Calculated properties

formula & space group & system & theory & phonon frequency below which 50% of the heat is carried for a grain size of 100 nm [cm-1] & phonon frequency below which 90% of the heat is carried for a grain size of 100 nm [cm-1] \\
\hline
TlYTe$_{2}$ & R$\bar{3}$m & at a temperature of 300 K & r2SCAN+rVV10 & 35 & 148 \\
bismuth diselenide & C2/m & at a temperature of 300 K & r2SCAN+rVV10 & 34 & 98 \\